{"formula": "HfTiCN", "sg": "R3m, No. 160", "case": "(101̄4) slab", "xc": "r2SCAN", "surface energy [J/m2]": 1.62}
{"formula": "RbAgZrSeS₂", "sg": "Cmcm, No. 63", "case": "(130) slab", "xc": "r²SCAN+rVV10", "surface energy [J/m2]": 0.44}